Computed values

Task: estimate the r2SCAN ΔSCF on r2SCAN+rVV10 geometries result for a surface Zn atom (bonded to 4 O; 2.6 Å below the adsorbate-free surface's top heavy atom) beside intact adsorbed pyridine on amorphous InGaZnO₄ surface with OH at an areal density of 6.9 nm⁻² (coverage 0.86 per nm²) (remark: its lab check passed, but had no case like this; one small patch, and a learned potential made the glass; the surface is metastable, as it has a lower form; its calibration, in a metal, may not carry over; a bond of the surface opens).
Answer: Zn 2p3/2 core-level binding energy (CLBE, from the surface's pre-adsorption vacuum level, aligned to one measured peak) 1025.74 eV